| Crystal | Space group | Theory | D(E) averaged from about 0.2 eV below to about 0.2 eV above EF [states/eV per atom] |
|---|---|---|---|
| Li6CuZn | P-6m2 | LDA | 0.381 |